Computed values

Q: What does DFT (r2SCAN) give for CrNi2Ga2 (space group Pm)?
A: The formation energy is -0.29 eV per atom.